SiO2/Si3N4 stack, added O atom (bonded to 2 Si at 1.64 to 1.67 Å with an angle of 95°; 3.2 Å into the amorphous Si3N4 from the interface) at interstitial O (charge -2; 3.2 Å into the amorphous Si3N4 from the interface) in a stack / HSE06 (remark: one small model of the interface; not converged with the cell's size) / ground-state IAO charge of O -0.91 e
HfSiO4-covered Si(001), O atom (bonded to 2 Si at 1.61 to 1.68 Å with an angle of 135°; 1.6 Å from the defect's centre; 0.1 Å into the Si from the interface) at a Si dangling bond (backed by two Si and one O) (charge +1; 1.0 Å into the Si from the interface) in a stack / HSE06 (remark: one small model of the interface) / ground-state IAO charge of O -0.87 e